First-principles data

Compound & Space group & System & Method & Result \\
\hline
V3W3Cr2 & Immm & - & DFT-r2SCAN & resistivity–mean free path product along the worst axis 16.3 ×10⁻¹⁶ Ω m² \\
InPt$_{4}$Y & F$\bar{4}$3m & - & DFT-r2SCAN & principal EFG component V$_{zz}$ at the Y site 0.00 ×10²¹ V/m²; principal EFG component V$_{zz}$ at the In site 0.00 ×10²¹ V/m² \\
C4H4MnN8O2 & P21/c & - & r2SCAN+rVV10 & electron effective mass 3.30 mₑ \\
RuPd4Al5 & P4/mmm & - & DFT-r2SCAN & Ru 4d PDOS per atom integrated over occupied states 7.7; band center ε_4d − E$_{F}$ of occupied Ru states -2.51 eV; Pd 4d PDOS per atom integrated over occupied states 9.4; band center ε_4d − E$_{F}$ of occupied Pd states -4.12 eV; Al 3p PDOS per atom integrated over occupied states 2.1; band center ε_3p − E$_{F}$ of occupied Al states -4.31 eV \\
MnV$_{3}$Hf$_{2}$ & R$\bar{3}$m & - & DFT-r2SCAN & V spin moment magnitude (with SOC) 0.97 μB; Mn spin moment magnitude (with SOC) 2.50 μB; net spin magnetisation including spin-orbit coupling 1.49 μB per formula unit \\
Sn$_{4}$Ir$_{6}$La & P$\bar{6}$m2 & - & DFT-r2SCAN & unscreened plasma energy of the conduction electrons 2.76 eV; lowest unscreened intraband plasma energy over electric-field directions 2.51 eV; lowest plasmon frequency 17.66 eV; solar absorptance α$_{s}$ (opaque) 47 %; daylight transmission at 10 nm thickness 23 %; width of the hyperbolic region 0.00 eV \\
C$_{20}$H$_{24}$N$_{2}$O$_{6}$S$_{2}$ & P$\bar{1}$ & - & r2SCAN+rVV10 & E$_{hull}$ 187 meV atom⁻¹; E$_{coh}$ 4.77 eV per atom; crystal density 1.54 g/cc \\
Ni5Zn2 & Cccm & - & DFT-r2SCAN & magnetization M 0.26 Bohr magnetons per atom \\
RuMg$_{2}$La$_{2}$ & I4/mmm & - & DFT-r2SCAN & resistivity–mean free path product along the worst axis 23.7 ×10⁻¹⁶ Ω m² \\
GaIr$_{3}$Ca$_{2}$ & R$\bar{3}$m & 193Ir Mössbauer spectrum & DFT-r2SCAN & Ir isomer shift relative to Ir metal 0.65 mm/s \\
D03 Fe$_{3}$Si & - & - & DFT-r2SCAN & bulk modulus B 175 GPa \\
KTlV2O6 & C2/c & - & DFT-r2SCAN & K 3p PDOS per atom integrated over occupied states 6.0; centre of gravity of the occupied K 3p states with respect to the top of the valence band -11.64 eV; Tl 6s PDOS per atom integrated over occupied states 1.8; centre of gravity of the occupied Tl 6s states with respect to the top of the valence band -2.39 eV; Tl 6p PDOS per atom integrated over occupied states 0.5; centre of gravity of the occupied Tl 6p states with respect to the top of the valence band -3.04 eV \\